Calculated properties

HSE12s run on Al₅NPAs₃ in No. 160, at 3 GPa finished: calculated bandgap energy = 0.6 eV
HSE12s run on AlMg₃Pd₄ in No. 123, P4/mmm order with 33% unlike pairs (remark: doubtful: it includes the strain energy of another functional's geometry) finished: ΔE relative to the Im3̄m configuration = -7.624 meV atom⁻¹